(CH3)2NNH2 adsorbed on Ru(0001) precovered with 2.5 acac per nm², 1.59 nm² cell, acac: acetylacetonate by rev-vdW-DF2 => net charge of the adsorbed species by Bader analysis 0.21 e, adsorption-induced work function change -0.69 eV, harmonic ν_max of the adsorbate 3284 cm⁻¹
PtF6 adsorbed on Si-terminated PtSi(011) (axes b < a < c) precovered with 3.8 CH3 per nm², surface cell area 1.58 nm² by rev-vdW-DF2 (remark: an adsorbed state may be short-lived; it may split as it lands) => net charge of the adsorbed species by Bader analysis -1.95 e, adsorption-induced work function change 1.49 eV, harmonic ν_max of the adsorbate 601 cm⁻¹
SiHCl2 on IrSi(011) (axes b < a < c), Si termination, precovered with 10.2 F per nm², surface cell area 1.57 nm² by rev-vdW-DF2 (remark: the surface itself rearranges; the layer rearranges into a lower form than its reference; the layer has a lower arrangement that the search missed; the search may have missed a lower arrangement of the layer; may include a further rebuilding of the surface) => net charge of the adsorbed species by Bader analysis 0.63 e, adsorption-induced work function change -0.19 eV, harmonic ν_max of the adsorbate 1994 cm⁻¹
TaI adsorbed on Al-terminated Al3Ta(110) precovered with 17.2 Al per nm², 1.4 nm² cell by rev-vdW-DF2 (remark: the surface itself rearranges; an adsorbed state may be short-lived) => net charge of the adsorbed species by Bader analysis -0.86 e, adsorption-induced work function change 0.21 eV, harmonic ν_max of the adsorbate 198 cm⁻¹
AlCpCl adsorbed on Al/Ru-terminated RuAl(110) by rev-vdW-DF2 (remark: an adsorbate's ring lies on the surface, and has nearly left its metal; some starts fell apart, so it may be short-lived) => net charge of the adsorbed species by Bader analysis 0.08 e, adsorption-induced work function change at a coverage of one adsorbate per 1.01 nm² 0.03 eV, harmonic ν_max of the adsorbate 3086 cm⁻¹
SiHCl2 on Co/Si-terminated CoSi(100) with 0.6 iPr-dad nm⁻² preadsorbed, 1.56 nm² cell, iPr-dad: 1,4-diisopropyl-1,4-diazabutadiene by rev-vdW-DF2 => net charge of the adsorbed species by Bader analysis -0.19 e, adsorption-induced work function change 0.16 eV, harmonic ν_max of the adsorbate 1687 cm⁻¹
Ge(100)-(2×1) with one SH and one H on each dimer (SH all on the same side of the row) and adsorbed ZrCl4, non-dissociative adsorption, θ = 0.78 nm⁻² by r2SCAN+rVV10 => net charge of the adsorbed species by Bader partitioning -0.14 e, shift in the local vacuum level above the surface upon adsorption 0.82 eV
CHCHCCHC adsorbate on Al/Cu-terminated η2-CuAl(001) slab (axes b < c < a) by rev-vdW-DF2 => net charge of the adsorbed species by Bader analysis -2.82 e, adsorption-induced work function change at a coverage of one adsorbate per 1.23 nm² -0.14 eV, harmonic ν_max of the adsorbate 3035 cm⁻¹
Sn(NMe2)4 adsorbed on a free monolayer of h-BN, non-dissociative adsorption, θ = 0.74 nm⁻² by r2SCAN+rVV10 => net charge of the adsorbed species by Bader partitioning 0.01 e, shift in the local vacuum level above the surface upon adsorption -0.26 eV
CF adsorbed on Ir(100) by rev-vdW-DF2 => net charge of the adsorbed species by Bader analysis -0.45 e, adsorption-induced work function change at a coverage of one adsorbate per 1.19 nm² 0.08 eV, harmonic ν_max of the adsorbate 1030 cm⁻¹
SiH2(NHtBu)2 adsorbed on bare In0.5Ga0.5As(110), non-dissociative adsorption, θ = 0.51 nm⁻² by r2SCAN+rVV10 (remark: the alloy is an ordered stand-in) => net charge of the adsorbed species by Bader partitioning 0.05 e, shift in the local vacuum level above the surface upon adsorption -0.69 eV
CH2 on Rh(100) by rev-vdW-DF2 => net charge of the adsorbed species by Bader analysis -0.35 e, adsorption-induced work function change at a coverage of one adsorbate per 1.16 nm² -0.18 eV, harmonic ν_max of the adsorbate 2911 cm⁻¹
Ti(NMe2)4 adsorbed on Si(110), with one H on each top Si atom, non-dissociative adsorption, θ = 0.80 nm⁻² by r2SCAN+rVV10 => net charge of the adsorbed species by Bader partitioning 0.00 e, shift in the local vacuum level above the surface upon adsorption -0.14 eV
ZrCp adsorbed on Al-terminated D023-ZrAl3(110) by rev-vdW-DF2 => net charge of the adsorbed species by Bader analysis 0.65 e, adsorption-induced work function change at a coverage of one adsorbate per 1.47 nm² -0.09 eV, harmonic ν_max of the adsorbate 3156 cm⁻¹
GaMe3 adsorbed on bare amorphous Al2O3, non-dissociative adsorption, θ = 0.90 nm⁻² by r2SCAN+rVV10 (remark: partly dissociated, with a bond stretched by over 18%; one small patch, and a learned potential made the glass; at best metastable, as a reacted form is lower in r2SCAN+rVV10) => net charge of the adsorbed species by Bader partitioning -0.07 e, shift in the local vacuum level above the surface upon adsorption -0.69 eV
SiH2CH3 adsorbed on Si-terminated CoSi2(111) precovered with 2.7 Me-amd per nm², 1.49 nm² cell, Me-amd: N,N'-dimethylacetamidinate by rev-vdW-DF2 (remark: an adsorbed state may be short-lived; the layer has a lower arrangement that the search missed) => net charge of the adsorbed species by Bader analysis -0.10 e, adsorption-induced work function change 0.18 eV, harmonic ν_max of the adsorbate 3013 cm⁻¹